At the DFT-r2SCAN level, Co substituting for Al at the coincidence interface of CoAl(110) with Si-terminated 3C-SiC(111) (substituting on the most open Al site, one antisite atom per 0.90 nm², matched at 8:11 surface cells, rotated by 12.4°, SiC strained by 3.1% and -3.3%) (remark: not checked against measurements; an idealized interface, with no sites tried inside the SiC; the host has moments that may be an artifact; the interface was relaxed in a higher electronic state) shows a ΔE_seg from a substitutional site in bulk CoAl (negative = attractive) of -0.77 eV.